SrO₂ [#15], (111) face, terminated by O over Sr, O and O; DFT-r2SCAN; outward relaxation of surface O atoms relative to the slab center -0.16 Å